Calculated properties

At the RPBE//r²SCAN+rVV10 level, the etch step (*Si)3SiH + NF2(g) → (*Si)3Si• + NHF2(g) (NF2• taking H) on H-covered Si(111) with one adatom bound to each topmost Si (1.15 nm² cell) (remark: not checked against measurements) shows a ΔE_ads prior to reaction (< 0 when bound) of 0.07 eV, a relative energy of the separated products (separated reactants = 0) of 0.17 eV, a ΔE (separated reactants → adsorbed products) of 0.21 eV and an E_des of the gaseous product of -0.04 eV.
According to rev-vdW-DF2//r²SCAN+rVV10, the reaction InMe3 → InMe2* + Me* (dissociative adsorption) on bare monoclinic-phase HfO2(-111) (1.31 nm² cell) (remark: not checked against measurements) has a ΔE_ads of the pre-reaction complex (negative when bound) of -1.23 eV and an energy of reaction from isolated reactants to product of -1.10 eV.
According to rev-vdW-DF2//r²SCAN+rVV10, the etch step (*O)2SiF2 + HF(g) + NH3(g) → (*O)SiF3 + *OH + NH3(g) (HF breaking the Si-O back bond, with NH3 as the proton's relay; once the site has reacted with 1 HF) on α-quartz SiO2(10-10) with 7.6 vicinal silanols per nm² (1.31 nm² cell) (remark: r2SCAN+rVV10 missed its lab check on barriers; a lower path may exist; a proton is already shared or passed in the adsorbed state) has an E(TS) − E(adsorbed reactants) of 1.10 eV.
At the DFT-HSE06 level, an O vacancy with added 2 F near the interface of SiO2 on Si0.75Ge0.25(001) strained to Si (0.4 Å into the amorphous SiO2 from interface 1) (remark: one site in one model) shows a M_tot (spin) for charge state +2 of 0.00 μB.
According to HSE06 on r²SCAN+rVV10 geometries, monoclinic (P21/c) Hf0.5Zr0.5O2 with La on 3.12% of the cation sites, Gd on 3.12% of the cation sites and compensating vacancies on 1.56% of the O sites (stress-free, one quasi-random Hf15Zr15LaGdO63 cell) (remark: not checked against measurements; 4f levels left out) has a highest occupied level relative to that of the polar Pca2_1 phase, aligned at the anions of 0.02 eV and a CBM position referenced to the CBM of the polar Pca21 phase, using anion alignment of 0.15 eV.
According to RPBE//rev-vdW-DF2, the reaction H2* + F* → HF* + H* on Ir(211) precovered with 14.6 F per nm² (1.09 nm² cell) (remark: the layer rearranges into a higher form than its reference, and a lower one may exist; the layer has a lower arrangement that the search missed; a lower minimum lies just before the saddle) has a barrier height from the separately adsorbed reactants of 0.38 eV.
At the DFT-PBEsol level, randomly distributed substitutional Ga on Rh sites in Rh (Fm-3m) (12.0 per 100 lattice sites) shows a Fermi-level DOS per atom of 1.2 states/(eV atom).
According to optB88-vdW//rev-vdW-DF2, H2O adsorbed on PF3-precovered Mo(110) with 3.6 PF3 per nm² (1.12 nm² cell) (remark: the same calculation in rev-vdW-DF2 missed its lab check on clean surfaces) has a chemisorption or physisorption energy (negative if bound) of -1.06 eV and a change in adsorption energy relative to the clean surface (positive = weaker binding) of -0.37 eV.
At the binary-encounter-Bethe (BEB) theory on G0W0 levels//ωB97X-D3(BJ) level, gaseous Co(OH)2 (name: dihydroxocobalt) (remark: not checked against measurements) shows a σ_max (total electron-impact ionization) of 7.87 Å² and an electron energy at the ionization cross section maximum of 100 eV.
At the PBEsol on HSE06 geometries level, a cobalt dopant on a lanthanum site (Co_La) in A-type La2O3 (charge -1, spin 3/2, about C3v symmetry, nucleus: O with 1 Co at 2.00 Å and 3 La at 2.43 to 2.49 Å, 2.0 Å from the atom with the most spin, mean of 3 alike) shows a ¹⁷O isotropic hyperfine coupling constant of -7.90 MHz, an electron–nuclear dipolar coupling constant T for ¹⁷O (A∥ = A_iso + 2T) of 2.74 MHz, a CQ(¹⁷O) of -2.48 MHz and a spin-up minus spin-down electron count in the atom's Voronoi cell of 0.112 electrons.
At the DFT-r2SCAN level, B on Ga's site next to interstitial N in wurtzite GaN (P63mc) (charge +3, Cs symmetry, local vibrational mode: the 7th highest of 13, mostly of atoms other than the defect's N and B, in a phonon gap) shows a fractional contribution to the kinetic energy of the mode from one nitrogen atom located 1.46 Å from the defect boron of 0.50, a fractional contribution to the mode kinetic energy from the greater contributor of 2 nitrogen atoms 1.32 Å from the defect's nitrogen of 0.11, a proportion of the vibrational mode's kinetic energy localised on the nitrogen of the defect of 0.09, a fractional contribution to the kinetic energy of the mode from one nitrogen atom located 1.45 Å from the defect boron of 0.07 and a mode KE fraction on an N neighbour at 1.32 Å from the defect N (lower value of 2 such neighbours) of 0.03.
At the r²SCAN ΔSCF on r²SCAN+rVV10 geometries level, an N atom (in NH2; bonded to 2 H, and to Al of the surface) of the adsorbed product of the step NH3 → NH2* + H* (NH3 dissociates at a bond to H) on bare α-Al2O3(0001) (coverage 0.73 per nm²) (remark: not checked against measurements; the product may have lower forms) shows a ΔEB(N 1s) relative to N bound to 3 H in NH3(g) of -3.17 eV, a N 1s CLS in the initial-state approximation, relative to N bonded to 3 H in an isolated NH3 molecule of -1.33 eV and a N 1s final-state shift (screening part only) vs. N bonded to 3 H in NH3(g) of -1.84 eV.
According to DFT-HSE06, an O vacancy with added S near the interface of SiO2 on the polar faces of 4H-SiC (0.7 Å into the amorphous SiO2 from interface 2, the C face, (000-1), of 4H-SiC against SiO2) (remark: one site in one model; the defect moves or rebonds away from this site; not checked against measurements) has a dissociation energy for release of a free S atom, defect charge q = -2 in both initial and final states of 2.66 eV.
According to DFT-r2SCAN, a near-interface Si vacancy in Si4O5N2/Si(001) (1.0 Å into the Si from interface 1, at a site bonded to 1 O + 3 Si, Fermi level at the VBM of Si, against Si) (remark: one site in one model; its rebonding leaves an atom further out short of a bond; not checked against measurements) has a ΔEf, charge state +2 of 3.06 eV.
At the r²SCAN ΔSCF level, the titanium–germanium complex (Ti_Zr–Ge_Zr) in m-ZrO2 (charge -2, atom: Ti with 7 O at 1.85 to 2.37 Å, part of the defect) (remark: such values missed their lab check, which had only other elements; less sure, as charge may have moved towards the hole) shows a Ti 2p core-level shift with respect to Ti_Zr in the 0 charge state of -1.10 eV and a Ti 2p XPS shift due to final-state effects (referenced to titanium substituting for zirconium in the 0 charge state) of -0.46 eV.
At the ωB97M-V/C-PCM//B3LYP-D4 level, the Ge-Ge bond-breaking attack of NH2O⁻(aq) on the GeH2(OH)-GeH3 cluster model of germanium (3 further explicit waters, etchant at 1 mol/L, associative path) (remark: this method missed its lab check; ωB97M-V's barriers for Ge and SiGe are far above those from measured etch rates) shows an activation free energy at 25 °C (largest rise from the reactants or any earlier minimum) of 63.8 kJ/mol and a log10 of the Eyring rate constant per bond (s⁻¹) at 25 °C and 1 M etchant of 1.6.
At the harmonic transition-state theory on RPBE//rev-vdW-DF2 level, the reaction TiCpCl3* → TiCl3* + (Cp)* on Si-terminated C54-TiSi2(111) precovered with 17.6 Ti per nm² (1.36 nm² cell) (remark: DFT didn't follow the whole path; may be too fast, as any rise to the separated fragments isn't counted) shows a log10 of the reactive sticking coefficient at 300 °C of 0.0.
According to HSE06 on r²SCAN geometries, an O atom (bonded to 2 In and 2 Ga; 2.56 Å from the defect) at an O vacancy holding one H (charge -1; as H on metal; the missing O was bonded to 3 In and 1 Ga; nearest metals In at 1.9 Å, In at 2.0 Å, Ga at 2.1 Å, In at 2.7 Å and Ga at 3.7 Å) in amorphous In-Ga-O with In:Ga = 3:1 (remark: such values missed their lab check; a learned potential made the glass; it may ionize in a larger cell; metals trap two of the electrons, and in HSE06 such forms are almost never as stable as charge +1) has a ¹⁷O C_Q of 2.03 MHz.
According to r²SCAN+rVV10, the removal of one surface atom as SiI4(g) on 4H-SiC(0001) surface with every top-layer Si capped by one H, after 9.2 H per nm² are exchanged for I (0.98 nm² cell) (remark: not checked against measurements; a rebuilt layer, which a real surface needn't reach; an upper bound; on the hexagonally stacked one of this polytype's two terraces) has a lowest removal energy found among the sites, with any ligands supplied by the surface of 0.98 eV.
At the LAK on r²SCAN geometries level, an O atom (bonded to 3 Ga; 1.68 Å from the defect) at interstitial H (charge +1; as a hydroxyl; nearest metals Ga at 2.5 Å, Ga at 2.6 Å, In at 2.8 Å, Ga at 2.8 Å and Ga at 2.8 Å) in amorphous In-Ga-O with In:Ga = 1:5 (remark: such values missed their lab check; a learned potential made the glass; includes a lasting rearrangement of the glass) shows a ¹⁷O C_Q of 3.06 MHz.
According to DD-PBE0 on HSE06 geometries, the aluminum–aluminum complex (Al_Si–Al_Si) in zircon (ZrSiO4) (charge -1, spin 1/2, about Cs symmetry, nucleus: Si with 4 O at 1.62 to 1.63 Å, 3.55 Å from the atom with the most spin, mean of 2 alike) (remark: this charge is never the stable one) has a spin-up minus spin-down electron count in the atom's Voronoi cell of 0.000 electrons.
At the DFT-PBEsol level, the band of the rock of CH3 bonded to Ga (2 modes per cell) at the reacting site after the step AlMe2* → AlMe* + Me* (earlier: AlMe3 monomer dissociates at its bond to Me) on a-InGaZnO4, bare surface (1.2 nm² cell) (remark: not checked against measurements; one small patch, and a learned potential made the glass; the product may have lower forms) shows an absolute IR intensity A per cell (E-field perpendicular to the surface) of 2.0 km/mol.
At the ωB97M-V/SMD//B3LYP-D4 level, the second intermediate in Ga–As bond cleavage of Ga(OH)2(H2O)-AsH2 (GaAs cluster model) by H3PO4 in water (3 further explicit waters, etchant at 1 mol/L, a path on which the metal first binds the new group; at this point: with the bond whole and a new group other than water on the metal) shows a Wiberg bond index of the Ga–As bond to the leaving group of 0.48 and an IAO partial charge of the leaving arsenic atom of 0.32 e.
According to PBEsol on HSE06 geometries, the zinc–zinc complex (Zn_Ga–Zn_Ga) in β-Ga2O3 (C2/m) (charge -1, spin 1/2, on the Ga site with 4 O at a mean 1.84 Å and the Ga site with 4 O at a mean 1.84 Å, about Cs symmetry, nucleus: Ga with 6 O at 1.93 to 2.08 Å, 1.97 Å from the atom with the most spin) has a ⁶⁹Ga quadrupole coupling constant of 12.3 MHz and a spin-up minus spin-down electron count in the atom's Voronoi cell of -0.004 electrons.